compound, case, functional, remark, "effective co-ordination number of cation layer 1, counting inwards from the face whose vacuum level is higher", "effective co-ordination number of cation layer 2, counting inwards from the face whose vacuum level is higher", "effective co-ordination number of cation layer 3, counting inwards from the face whose vacuum level is higher", "effective co-ordination number of cation layer 4, counting inwards from the face whose vacuum level is higher", "effective co-ordination number of cation layer 5, counting inwards from the face whose vacuum level is higher", "effective co-ordination number of cation layer 6, counting inwards from the face whose vacuum level is higher"
unsupported (110) thin film of I41/amd anatase TiO2 with a thickness of 12 metal-atom layers, H2O uptake: 3 per 25 Å² per face, r2SCAN+rVV10, not checked against measurements; some molecules are loosely bound and turn easily; sensitive to the arrangement of H, 5.4, 5.9, 6.0, 6.0, 6.0, 6.0